| Formula | Space group | System | Theory | Result |
|---|---|---|---|---|
| Au2Ga2S3Se | P3m1 | at 3 GPa | optPBE-vdW | electronic density of states near the Fermi level (within about 0.2 eV) 0.353 states/eV per atom |
| AgPt | P4/nmm | 2 + 2 superlattice | hybrid DFT (HSE06) | theoretical energy gap 0.00 eV |
| NiBiTe | P3m1 | - | r²SCAN+rVV10 | electronic density of states near the Fermi level (within about 0.4 eV) 0.417 states/eV per atom; highest zone-center phonon frequency of the computed cell 222.9 1/cm |
| Be5STe4 | R3m | +2% biaxial strain in the (10-10) plane | GFN1-xTB (tight binding) | atomic volume 20.8 Å³ per atom |
| CaBaLi2As2 | P-3m1, trigonal | - | PBE0 | atomic volume 23.5 Å³ per atom |
| AlGa3PAs3 | P3m1, trigonal | +2% (0001) biaxial strain | hybrid DFT (HSE06) | lattice constant a 4.048 Å; unit cell dimension c 12.98 Å; crystallographic density Dx 4.435 g/cm3; ⟨dNN⟩ 2.447 Å; smallest first-neighbour distance of aluminum 2.470 Å; maximum first-shell bond length around aluminum 2.471 Å |
| C4O6 | P21/c | - | rVV10 | atomic volume 11.1 Å³ per atom |
| CuRhAg2 | P4mm, tetragonal | lattice parameters set to Ir2RhCu values | DFT (r2SCAN) | ⟨dNN⟩ 2.574 Å; average Ag-site bond length (12 nearest neighbors) 2.724 Å |